Simulation summary

Task: estimate the PET-OMat-S (machine-learned potential) result for V4Pd4AgAu3 (space group C2).
Answer: polycrystalline transverse sound velocity 2.385 km s⁻¹ and elastic Debye temperature θD 320.6 K

Q: What does DFT (PBEsol) give for Ni5Co6 (space group C2/m)?
A: The ΔEf is 0.00 eV atom⁻¹.